At the r²SCAN+rVV10 level, one Ga atom on a substrate-free 1H-WS₂ single layer with an isolated S vacancy in the upper atomic plane of S (at the saddle point for penetration through the sheet) shows an E_def of the sheet of 7.13 eV.
According to r²SCAN+rVV10, ZnEt2 adsorbed on W(110), with half a layer of O in threefold hollows (2×1) (associative (non-dissociative) adsorption at 0.88 nm⁻²) (remark: at best metastable, as a reacted form is lower in r2SCAN+rVV10) has a net charge of the adsorbed species by Bader partitioning of -0.03 e and a change in surface work function due to the adsorbate of -0.46 eV.